Calculated properties

Compound  Space group  System  Functional  Remark  Result
Cd₂Hg₂SeTe₃  P3m1, trigonal  -  r2SCAN  -  bulk modulus 42 GPa
BaSrTl₂I₆  R3, rhombohedral  +4.5% uniaxial strain along [0001]  SCAN  -  computed band gap 3.67 eV
Ag₂AuI₃Br₂  P1̄, triclinic  on the lattice of K2AuI3Br2  LC-ωPBE  -  computed smallest direct gap 4.709 eV
CrVO4-type aluminum orthophosphate  -  -  DD-RSH-CAM  -  computed smallest direct gap 9.809 eV
Pb₂CdSnTe₄  Cccm, orthorhombic  +0.8% uniaxial strain along [100]  r2SCAN  -  volume 32.6 Å³/atom
AgAuAl₂S₄  P222₁, orthorhombic  -  LDA  -  electron effective mass 0.18 m_e
BaSb  P6̄2m, hexagonal  -  r2SCAN+D4  -  volume 43.2 Å³/atom
CeCuPb  P6₃/mmc, hexagonal  -  HSE06  -  volume 25.3 Å³/atom
Cr₂Ru₃Sn  P4/mmm, tetragonal  on the lattice of Cr2Ru3Al  r2SCAN  -  magnetic moment 0.69 μB/atom
Co2PtNi8  C2/m  -  r2SCAN  -  computed band gap 0.00 eV
CuBS₂  P2₁, monoclinic  +1.5% uniaxial strain along [001]  HSE06  -  lattice constant a 3.920 Å; lattice constant b 4.773 Å; lattice constant c 6.995 Å; density 3.525 g/cm³; mean distance to the nearest neighbour 1.925 Å; shortest distance from Cu to its first shell of neighbours 2.300 Å
YNi₃Al₂  Cmmm, orthorhombic  -  r2SCAN  -  density 6.001 g/cm³; mean distance to the nearest neighbour 2.537 Å; lattice constant a 5.145 Å; lattice constant b 8.520 Å; lattice constant c 4.027 Å; mean distance from the Ni site to its first shell of neighbours 2.641 Å
Pd₈Se₇S  P1, triclinic  at 4.5 GPa  BEEF-vdW  doubtful: the average over energy may be far from the value at the Fermi level itself, and can even change the other way  density of states within about 0.4 eV of the Fermi level 0.348 states/eV per atom
Mg2NiGa3  R-3m  -  HSE06  -  computed band gap 0.00 eV
RbNa2Au3BiSb  R3m  -  SevenNet-0 (machine-learned potential)  -  formation energy -0.39 eV/atom
Fe₅Ni₄Si₃  C2/m, monoclinic  -  HSE06  doubtful: it includes the strain energy of another functional's geometry  energy relative to the Imm2 order with 67% unlike pairs 144.5 meV/atom
Mg2CdZnS4  P1  -  r2SCAN  -  formation energy -1.26 eV/atom
RbRh₃O₆  C2/m, monoclinic  -  PBEsol+DMFT  -  largest lasting moment of a d shell in the paramagnet 0.225 μB; largest instantaneous moment of a d shell 1.277 μB; mass enhancement of the quasiparticles 1.246
UV₂  Fd3̄m, cubic  -  r2SCAN  -  formation energy 0.20 eV/atom
Zr₄N₄BrClI₂  Ama2, orthorhombic  -  r2SCAN+D3(BJ)  -  formation energy -1.94 eV/atom
W₅Mo  C2/m, monoclinic  +3.6% biaxial strain in the (100) plane  optB88-vdW  -  density of states within about 0.2 eV of the Fermi level 0.543 states/eV per atom
Cd3PdGa3Sn2  P-62m  on the lattice of Mg3PdGa3Sn2  PBEsol  -  mean distance to the nearest neighbour 2.697 Å; mean distance from the Cd site to its first shell of neighbours 2.716 Å
MoCr₂Ge  Ama2, orthorhombic  at 9 GPa  r2SCAN  -  lattice constant a 4.607 Å; lattice constant b 6.584 Å; lattice constant c 6.596 Å; density 9.047 g/cm³; mean distance to the nearest neighbour 2.368 Å; shortest distance from Cr to its first shell of neighbours 2.304 Å
MgCdTe2  P-4m2  -  LDA  -  elastic Debye temperature 172.2 K